| compound | symmetry | system | functional | remark | indium-115 isotropic HFC constant [MHz] | anisotropic ¹¹⁵In hyperfine interaction constant b (A∥ = a + 2b) [MHz] |
|---|---|---|---|---|---|---|
| monoclinic InGaZnO4 | No. 10 | platinum substituting for gallium, Ga and Zn ordered in rows, charge 0, spin 1/2, about Cs symmetry, nucleus: In with 6 O at 2.14 to 2.23 Å, 3.64 Å from the atom with the most spin, mean of 2 alike | r²SCAN on HSE06 geometries | the isotropic part lacks core polarization | -5.72 | 0.28 |
| InP | - | phosphorus vacancy, charge 0, spin 1/2, about D2d symmetry, nucleus: In with 4 P at 2.56 to 2.57 Å, 4.33 Å from the atom with the most spin, mean of 8 alike | hybrid DFT (HSE06) | this charge is never the stable one; a mean over unlike nuclei or directions; the isotropic part lacks core polarization | 62.6 | 4.12 |
| bixbyite In2O3 | No. 206 | nitrogen substituting for oxygen neighboring interstitial hydrogen, charge +1, spin 1/2, about C1 symmetry, nucleus: In with 5 O at 2.14 to 2.32 Å and 1 N at 2.15 Å, 2.15 Å from the atom with the most spin | DD-PBE0 on HSE06 geometries | this charge is never the stable one; the isotropic part lacks core polarization | -195 | -2.93 |